Computed values

According to PBEsol+D3, Cu2HgSe4Si (space group I-42m) has a largest normal-mode wavenumber at the simulation cell's Brillouin-zone center of 418.3 cm⁻¹.
According to SOGGA, SiTi3Zn2 (space group P4/mmm) has a formation energy from the elements of -0.38 eV atom⁻¹.